Computed values

r²SCAN run on SrPbGeO5 (C2/c) finished: ρ = 6.46 g/cm³, energy relative to competing phases = -15 meV/atom, atomisation energy per atom = 4.79 eV per atom
r²SCAN run on Ca2MgPd2 (Immm) finished: ρ = 4.65 g/cm³, energy relative to competing phases = -13 meV/atom, atomisation energy per atom = 3.47 eV per atom, total density of states (TDOS) at E_F = 0.41 per eV per atom